DFT results

PW91 gives a nanosheet of Sb2S3 (biaxial in-plane strain ε = -2%) an electron affinity of 4.72 eV.

HSE06 gives a sheet of Sn2GeSe6 an electron affinity of 5.31 eV.

HSE06 gives a sheet of Bi2OSe2 an electron affinity of 4.16 eV.

LDA gives a nanosheet of SnPtSe4 (biaxial in-plane strain ε = +1%) an electron affinity of 4.90 eV.